PBEsol ΔSCF on r2SCAN+rVV10 geometries gives a surface Hf atom (bonded to 7 O; 2.5 Å below the adsorbate-free surface's top heavy atom) beside reacted HCl (split into Cl (on Hf) and H (on O)) on amorphous HfO2 with 6.7 OH per nm² (coverage 0.84 per nm²) (remark: its lab check passed, but had no case like this; one small patch, and a learned potential made the glass; its calibration, in a metal, may not carry over; other products may be lower; less sure for a transition metal in a compound) a Hf 4f7/2 core ionization energy (relative to the vacuum level of the surface with no adsorbate, calibrated using one experimental peak) of 20.75 eV.